First-principles data

TaPd in P4/nmm, #129 / HSE12s / DOS within ~0.2 eV of E_F 0.385 states/eV per atom / average v_F 5.756 10⁵ m/s
CaPdGeSi2 in I4mm / mBEEF / DOS within ~0.2 eV of E_F 0.293 states/eV per atom
Y3Cu3SiGe2 in P-62m, #189 / HSE06 / DOS within ~0.2 eV of E_F 0.079 states/eV per atom
A7 Sb, -0.5% (11-20) biaxial strain / HSE12 (remark: doubtful: the k-mesh, or the interpolation on it, may be too coarse) / DOS within ~0.2 eV of E_F 0.043 states/eV per atom
TaMoW3 in I4mm, #107 / r²SCAN / DOS within ~0.2 eV of E_F 0.313 states/eV per atom / directionally averaged bare plasma frequency 5.967 eV / ħω_p,ab 6.072 eV / mean ρ_0 × λ over crystal directions 12.67 10⁻¹⁶ Ω m² / ρλ figure of merit for basal-plane transport 12.29 10⁻¹⁶ Ω m² / out-of-plane (c-axis) ρλ product 13.51 10⁻¹⁶ Ω m²
V5Mo3 in Pmm2, on the lattice of Ti5Mo3 / r²SCAN / DOS within ~0.2 eV of E_F 1.343 states/eV per atom
MnPt7 in Fm-3m, #225 / LDA (remark: not the ground state) / DOS within ~0.2 eV of E_F 1.333 states/eV per atom / spin polarization around the Fermi energy 9.36 % / largest local spin magnetic moment μ_spin 3.728 μ_B
TiRuRhMg in F-43m, #216 / HSE06 / DOS within ~0.2 eV of E_F 0.456 states/eV per atom / average v_F 6.619 10⁵ m/s
BaCdPt2Al in I-4m2, #119, lattice parameters set to BaCdPt2In values / HSE06 / DOS within ~0.2 eV of E_F 0.400 states/eV per atom
h-TiAl2, shear strain of +4.5% between the [100] and [001] directions / LDA / DOS within ~0.2 eV of E_F 0.435 states/eV per atom / strain-induced change in total energy 10.17 meV/atom / shear stress 4.810 GPa
Hf3Ru2Pd in P4/mmm / WC / DOS within ~0.2 eV of E_F 0.596 states/eV per atom
Ta3Sb in Pm-3m, #221 / HSE06 (remark: doubtful) / DOS within ~0.2 eV of E_F 0.199 states/eV per atom / average v_F 4.977 10⁵ m/s
CaYRu2Si2 in P4mm / r²SCAN / DOS within ~0.2 eV of E_F 0.525 states/eV per atom / directionally averaged bare plasma frequency 2.848 eV / ħω_p,ab 3.130 eV / c-axis unscreened plasma energy 2.175 eV / mean ρ_0 × λ over crystal directions 21.49 10⁻¹⁶ Ω m² / ρλ figure of merit for basal-plane transport 18.32 10⁻¹⁶ Ω m²
EuSi2 in P6/mmm, #191 / HSE06 (remark: not the ground state; doubtful: it relaxed to a cell whose proportions differ from the given one's by over 8%) / DOS within ~0.2 eV of E_F 0.418 states/eV per atom / spin polarization around the Fermi energy -16.19 % / largest local spin magnetic moment μ_spin 6.899 μ_B
Au2HgGeS2Te2 in Fmm2, #42 / r2SCAN-L / DOS within ~0.2 eV of E_F 0.068 states/eV per atom
TaTi2Mo5 in I4/mmm / LDA / DOS within ~0.2 eV of E_F 1.068 states/eV per atom
Ta6C3N in R3, #146 / optB88-vdW / DOS within ~0.2 eV of E_F 0.466 states/eV per atom
CoMn2Ni in P4/mmm / LDA (remark: not the ground state) / DOS within ~0.2 eV of E_F 1.642 states/eV per atom / average v_F 2.404 10⁵ m/s / largest local spin magnetic moment μ_spin 0.000 μ_B
beta-Nb2N / PBEsol / DOS within ~0.2 eV of E_F 0.392 states/eV per atom
Ti3S3Se2Te in R3, #146, P = 0.5 GPa / rVV10 / DOS within ~0.2 eV of E_F 0.351 states/eV per atom
WPtCu in P4/nmm, #129, +1% (110) biaxial strain / r2SCAN+D3(BJ)+SOC / DOS within ~0.2 eV of E_F 0.422 states/eV per atom / strain-induced change in total energy 2.219 meV/atom / ⟨σ_∥⟩ (tension positive) 2.485 GPa
V2In in I4/mmm, #139 / AM05 / DOS within ~0.2 eV of E_F 0.738 states/eV per atom / average v_F 3.348 10⁵ m/s
CaIrSn in P4/nmm, at 3 GPa / r²SCAN / DOS within ~0.2 eV of E_F 0.441 states/eV per atom
InBSb2 in P-4m2, -1% uniaxial strain along [100] / AM05 / DOS within ~0.2 eV of E_F 0.129 states/eV per atom